DFT results

Calculations on CsRbH2Cl4 in I422 with PBEsol (remark: without LO-TO splitting) yield a highest phonon wavenumber at q = 0 (without LO–TO splitting) of 1017 cm-1.

Calculations on orthorhombic Mg2SnSiN4 in P2221, No. 17 with PBEsol yield an isotropic shear modulus μ (Hill approximation) of 73.98 GPa, an E_Hill of 190.8 GPa and a VRH Poisson's ratio of 0.289.

Calculations on lithium at the magnesium position (Li_Mg) in alpha-magnesium sesquicarbide (1 in every 16 substituted) with vdW-DF-cx (remark: doubtful: the moment doesn't fit the electron count, so bands are partly filled on this k-mesh) yield a total spin moment ms of the cell of 0.644 Bohr magnetons and a highest spin magnetic moment among all atomic sites of 0.047 Bohr magnetons.

With PET-OMat-S (machine-learned potential), we obtain for a neutral silicon monovacancy (V_Si) (10-fold site) in tetragonal Y5Si3 in I4/mcm, No. 140 (yttrium-rich, 32 atoms/cell) an E_form of 1.12 eV.

Calculations on the monoclinic Sr2NiGe2 (010) surface in C2/m, No. 12 (t_film = 8.6 Å) with SG4 yield a N(E) within ~0.2 eV of EF of 0.588 states/eV per atom.

With HSE06, we obtain for the (100) surface of Ta4Co5 in I4/mmm (12.0 Å film) a N(E) within ~0.2 eV of EF of 0.489 states/eV per atom.

Calculations on the trigonal PtAg2 (10-11) surface in P-3m1, No. 164 (t_film = 4.6 Å) with PBEsol yield a specific surface energy of 1.63 J/m^2.

Calculations on orthorhombic Ba6Au3Sb2As in Immm, No. 71 with HSE06 yield a bulk modulus of 34 GPa.

With rev-vdW-DF2, we obtain for zirconium at the titanium position (Zr_Ti) (next to 1 Ru) in monoclinic Ti4TaRu in C2/m, No. 12 (1 in every 24 substituted) a N(E) within ~0.4 eV of EF of 1.189 states/eV per atom.

Calculations on Cd substituting for In in Ba2RuInO6 in Fm-3m (1 in 4) with LDA (remark: not the ground state; doubtful: it includes the strain energy of another functional's geometry) yield a ΔE_sub of 1.60 eV.

Calculations on BaSrSnTe3 in C2 with HSE06 yield an E_form of -1.38 eV atom⁻¹.

Calculations on the trigonal PdTl2F6 (10-11) surface in P-3m1, No. 164 (t_film = 10.4 Å) with PBEsol yield a calculated energy band gap of 1.63 eV.

Calculations on a neutral Hf vacancy (next to 6 N) in Hf2Nb4CN5 in P3m1 (48-atom cell) with vdW-DF yield a N(E) within ~0.4 eV of EF of 0.259 states/eV per atom.

Calculations on ZnCd3Hg2O6 in Cm with r²SCAN (remark: doubtful: the cell and its end members may not have kept one structure) yield an energy relative to the composition-weighted average of Cd2HgO3 and Zn2HgO3 in their R-3m forms of 20.25 meV atom⁻¹.

Calculations on lead at the bismuth position (Pb_Bi) in tetragonal MgBi2O6 in P42/mnm, No. 136 (1 in every 8 substituted) with r²SCAN+rVV10 yield a ΔE_sub of 1.80 eV.

Calculations on tetragonal silicon disulfide in P42/nmc, No. 137 with MACE-MPA-0+D3(BJ) (machine-learned potential) yield an isotropic shear modulus μ (Hill approximation) of 18.37 GPa, an E_Hill of 46.53 GPa, an elastic stiffness coefficient c11 of 139.5 GPa, an elastic stiffness coefficient c12 of 7.87 GPa, an elastic stiffness coefficient c13 of 9.02 GPa and an elastic stiffness coefficient c33 of 32.05 GPa.

With r²SCAN+rVV10, we obtain for the rhombohedral Sc2AsTe (10-10) surface in R-3m, No. 166 (t_film = 11.3 Å) a N(E) within ~0.2 eV of EF of 0.559 states/eV per atom.

With HSEsol, we obtain for a 2D form of orthorhombic indium sulfide in Cmc21, No. 36 (1-layer) an electron affinity χ of 4.65 eV.

With r²SCAN, we obtain for calcium at the strontium position (Ca_Sr) (5-fold site) in tetragonal Sr5O4 in I4/m, No. 87 (1 in every 20 substituted) a ΔE_sub of -0.21 eV.

With PBEsol, we obtain for the (100) surface of Mg4ZnSe5 in I-4m2 (8.3 Å film) a calculated energy band gap of 2.48 eV.

With v2-sregTM, we obtain for orthorhombic Sr3SSe2 in Immm, No. 71 a hole effective mass mh* harmonically averaged over directions of 0.498 m0.

Calculations on indium at the cadmium position (In_Cd) (next to 1 S and 3 Se) in rhombohedral MgCd5S2Se4 in R3, No. 146 (1 in every 10 substituted) with r²SCAN yield a ΔE_sub of 1.11 eV.

With HSE06, we obtain for tetragonal In3AgGa4S8 in P4/m, No. 83 (remark: doubtful: it includes the strain energy of another functional's geometry) an E_form of -0.60 eV atom⁻¹.

Calculations on tetragonal Al8NP7 in P-4m2, No. 115 with r²SCAN yield a unit-cell edge length a of 7.559 Å and a lattice parameter c of 5.297 Å.

Calculations on triclinic MgCdZn4S2Se4 in P1, No. 1 with r²SCAN yield an average electron effective mass of 0.16 m0.

With HSE06, we obtain for the tetragonal Mg3Au2In (101) surface in P4/mmm, No. 123 (t_film = 9.5 Å) (remark: doubtful: it includes the strain energy of another functional's geometry) a specific surface energy of 0.90 J/m^2.

Calculations on a neutral Cr vacancy (site 1 of 2) in MnCr2GeSe6 in R3 (30-atom cell) with r²SCAN yield a N(E) within ~0.4 eV of EF of 0.351 states/eV per atom, an electron spin polarization in an energy window around EF of 34.81 %, a total spin moment ms of the cell of 24.64 Bohr magnetons and a highest spin magnetic moment among all atomic sites of 4.061 Bohr magnetons.

Calculations on tungsten at the molybdenum position (W_Mo) in rhombohedral Ta4Mo2RuCo in R-3m, No. 166 (1 in every 8 substituted) with MACE-MPA-0 (machine-learned potential) yield a ΔE_sub of 0.41 eV.

Calculations on a neutral oxygen monovacancy (v_O) (3-fold site) in orthorhombic bismuth vanadate in Pnna, No. 52 (supercell size: 48 atoms) with r²SCAN (remark: doubtful) yield a calculated largest gap near EF of 1.465 eV.

With TM, we obtain for a neutral In vacancy (site 1 of 2) in In2Al2BAs5 in R3m (40-atom cell, from the pure elements) (remark: doubtful: it includes the strain energy of another functional's geometry) an E_form of 1.85 eV.

With PET-OMat-S (machine-learned potential), we obtain for a neutral titanium monovacancy (V_Ti) (site 1 of 3) in tetragonal Ti3Cu4In in P4/mmm, No. 123 (relative to the pure elements, supercell of 32 atoms) an E_form of 1.63 eV.

Calculations on a neutral scandium monovacancy (V_Sc) (4-fold site) in rhombohedral YSc4CuS8 in R3m, No. 160 (supercell size: 28 atoms) with r²SCAN+D3(BJ)-ATM yield a calculated largest gap near EF of 1.648 eV and a calculated energy gap between occupied and unoccupied states of 0.000 eV.